{"compound": "HP3-silicon disulfide", "method": "HSE06@PBE", "calculated electronic band gap [eV]": 4.30}
{"compound": "ordered Mg₀.₅Cd₀.₅S", "space_group": "P3m1", "method": "WC", "calculated electronic band gap [eV]": 1.79}
{"compound": "Hf3ZrO8", "space_group": "P21", "method": "DFT-PBE", "calculated electronic band gap [eV]": 3.81}
{"compound": "ordered Hf₀.₅Zr₀.₅O₂", "space_group": "Pc", "method": "HSE06@PBE", "calculated electronic band gap [eV]": 6.02}
{"compound": "ordered SrBr₁.₅I₀.₅", "space_group": "P6̄m2", "method": "WC", "calculated electronic band gap [eV]": 3.08}
{"compound": "Ti2GeSi3", "space_group": "P2/c", "method": "DFT-PBE", "calculated electronic band gap [eV]": 0.00}
{"compound": "TaVN₂", "space_group": "P6̄", "method": "DFT-r2SCAN", "calculated electronic band gap [eV]": 0.00}
{"compound": "disilicon carbide", "space_group": "Pm", "method": "DFT-PBEsol", "calculated electronic band gap [eV]": 0.00}
{"compound": "rhombohedral lithium niobate", "space_group": "R3c", "expt.": "optical gap = 3.8 eV (optical absorption)", "method": "PBE0", "calculated electronic band gap [eV]": 5.73}
{"compound": "diphosphorus triselenide", "space_group": "P2₁/c", "system": "free-standing 2D crystal, 3-layer", "method": "DFT-HSE06", "calculated electronic band gap [eV]": 2.33}
{"compound": "Zr₂CN", "space_group": "C2/m", "method": "DFT (LDA)", "calculated electronic band gap [eV]": 0.00}
{"compound": "InGa3P4", "space_group": "Cm", "method": "PBE+D3(BJ)", "calculated electronic band gap [eV]": 1.22}
{"compound": "fluorite-type lead fluoride", "system": "(111) face, 13.6 Å thick layer", "expt.": "bulk PbF2 (cubic, Fm-3m): band gap = 5.0 eV", "method": "HSE06@PBE", "calculated electronic band gap [eV]": 5.59}
{"compound": "ordered Ga₀.₇₅Al₀.₂₅N", "space_group": "P3m1", "system": "(112̄0) face, 6.3 Å thick layer", "expt.": "Ga0.75Al0.25N (alloy, amorphous): optical gap = 4.1 eV (film, from transmission cutoff near 300 nm, UV-visible transmission)", "method": "HSE06@PBE", "calculated electronic band gap [eV]": 3.31}
{"compound": "HgTe", "system": "(110) film, about 7 Å thick", "method": "HSE06@PBE", "calculated electronic band gap [eV]": 1.30}
{"compound": "GeSb₂Se₄", "space_group": "R3m", "system": "free-standing 2D crystal, 2-layer", "method": "DFT-HSE06", "remark": "doubtful: the step to a band edge, which was taken from another method's bands, may not hold here", "calculated electronic band gap [eV]": 0.00}
{"compound": "zinc-blende Si₀.₅Ge₀.₅", "system": "(110) face, H-capped slab of thickness 6.0 Å", "expt.": "Si0.5Ge0.5 (alloy, amorphous): optical gap = 1.45 eV (film, hydrogenated a-Si,Ge:H, about 50 at.% Ge, glow discharge, Tauc plot)", "method": "DFT-HSE06", "calculated electronic band gap [eV]": 2.23}
{"compound": "Al₃BN₄", "system": "free-standing 2D crystal", "method": "DFT-HSE06", "calculated electronic band gap [eV]": 4.09}
{"compound": "YNbO4", "space_group": "P2/c", "expt.": "YNbO4 (C2/c): optical gap = 4.3 eV (luminescence excitation spectrum)", "method": "RPBE", "calculated electronic band gap [eV]": 3.38}
{"compound": "CoNiCu", "space_group": "I4mm", "system": "(100) surface, 4.9 Å film", "method": "DFT-PBE", "calculated electronic band gap [eV]": 0.00}
{"compound": "CoFe", "space_group": "R3̄m", "system": "(101̄0) face, 4.3 Å thick layer", "expt.": "bulk CoFe (phase not stated): band gap = 0 eV (metallic, no gap)", "method": "DFT-PBEsol", "calculated electronic band gap [eV]": 0.00}
{"compound": "Mg3Cu5", "space_group": "Amm2", "system": "(010) surface, 6.0 Å film", "method": "DFT-PBEsol", "calculated electronic band gap [eV]": 0.00}
{"compound": "Mg3P2", "space_group": "P-3m1", "system": "(11-20) surface, 12.4 Å film", "expt.": "bulk Mg3P2 (Ia-3): band gap = 1.6 eV (approximate value)", "method": "vdW-DF-cx", "calculated electronic band gap [eV]": 1.05}
{"compound": "ordered CuAl₀.₅In₀.₅Se₂", "space_group": "I4̄", "method": "DFT-HSE06", "calculated electronic band gap [eV]": 1.31}
{"compound": "ordered SrSe₀.₅S₀.₅", "space_group": "P4/mmm", "system": "(110) face, 6.2 Å thick layer", "method": "PBE+D3(BJ)", "calculated electronic band gap [eV]": 2.64}
{"compound": "β-gallium oxide", "space_group": "C2/m", "system": "(100) face, 11.9 Å thick layer", "expt.": "bulk Ga2O3 (β, C2/m): optical gap = 4.7 eV (single crystal, (100) face, UV transmission)", "method": "DFT-PBE", "calculated electronic band gap [eV]": 2.27}
{"compound": "NaMoSO", "space_group": "R3m", "method": "optB86b-vdW", "calculated electronic band gap [eV]": 0.00}
{"compound": "Mg₂Hg", "space_group": "Pnma", "system": "(100) face, 9.2 Å thick layer", "expt.": "bulk Mg2Hg (phase not stated): band gap = 0 eV (a metal, no gap)", "method": "DFT (LDA)", "calculated electronic band gap [eV]": 0.00}
{"compound": "hcp Pd", "space_group": "P63/mmc", "system": "(10-10) surface, 14.1 Å film", "expt.": "bulk Pd (Fm-3m): band gap = 0 eV (a metal, no gap)", "method": "DFT-PBE", "calculated electronic band gap [eV]": 0.00}
{"compound": "iron(II) sulfide", "space_group": "P4/nmm", "expt.": "FeS (P-62c): band gap = 0.1 eV (p-type)", "method": "rev-vdW-DF2", "calculated electronic band gap [eV]": 0.00}
{"compound": "Ga3AlSbPAs2", "space_group": "Pm", "method": "optB88-vdW", "calculated electronic band gap [eV]": 0.18}
{"compound": "ordered Ge₀.₅Sn₂.₅N₄", "space_group": "Pm", "method": "HSE06@PBE", "calculated electronic band gap [eV]": 1.42}